Calculated properties

When a (110)-oriented AgPb surface (Pm-3m, no. 221) (7.8 Å thick film) is calculated with PET-OMat-S (machine-learned potential), the surface energy is 0.33 J/m2.
In experiments on the (110) surface of ZnSe (F-43m), the surface energy is 0.6 J/m² ((110) face, fracture energy, fracture experiments). When the (110) surface of zinc-blende ZnSe (F-43m) (12.0 Å film) is calculated with PBEsol, the surface energy is 0.41 J/m2.
We ran PBE on a (001)-oriented Na3HF2 surface (C2/m, no. 12) (19.0 Å thick film) and found that its surface energy is 0.36 J/m2.
When a (001)-oriented CuAuSn surface (I4/mmm, no. 139) (12.8 Å thick film) is calculated with PBE, the surface energy is 0.61 J/m2.
We ran LDA on the (100) surface of D022 TiAl3 (I4/mmm) (3.8 Å film) and found that its surface energy is 2.01 J/m2.
In experiments on MgO (Fm-3m), the mean surface energy is 1 J/m² (298 K, in vacuum or inert gas). We ran SevenNet-l3i5 (machine-learned potential) on the (110) facet of MgO (magnesium oxide) (6.0 Å thick film) and found that its surface energy is 2.00 J/m2.
When the (11-20) surface of MoRu (P-6m2) (4.2 Å film) is calculated with PET-OMat-S (machine-learned potential), the surface energy is 2.50 J/m2.
We ran LDA on the (001) facet of testibiopalladite (PdSbTe) (13.3 Å thick film) (remark: doubtful: it includes the strain energy of another functional's geometry) and found that its surface energy is 0.72 J/m2.
We ran LDA on the (100) surface of Al2PAs (P-4m2) (9.9 Å film) (remark: doubtful: it includes the strain energy of another functional's geometry) and found that its surface energy is 1.00 J/m2.
We ran PBE on a (010)-oriented MoW5 surface (Cmmm, no. 65) (20.2 Å thick film) and found that its surface energy is 3.24 J/m2.
When a (110)-oriented LaNiSi surface (I41md, no. 109) (5.9 Å thick film) is calculated with PW91 (remark: doubtful: it includes the strain energy of another functional's geometry), the surface energy is 1.30 J/m2.
We ran PBEsol on a (11-20)-oriented In3AsSb2 surface (P-3m1, no. 164) (6.2 Å thick film) and found that its surface energy is 0.64 J/m2.
We ran PBE on a (11-20)-oriented Cd2Hg2S3Se surface (P3m1, no. 156) (4.3 Å thick film) and found that its surface energy is 0.16 J/m2.
When the (010) surface of In4AlP3Sb2 (Cm) (8.5 Å film) is calculated with SevenNet-0 (machine-learned potential), the surface energy is 0.40 J/m2.
We ran PET-MAD-S 1.6 (machine-learned potential) on a (11-20)-oriented Si2CGe surface (P3m1, no. 156) (6.9 Å thick film) and found that its surface energy is 0.50 J/m2.
We ran PBE on a (11-20)-oriented K2NaCl3 surface (P-3m1, no. 164) (8.6 Å thick film) and found that its surface energy is 0.24 J/m2.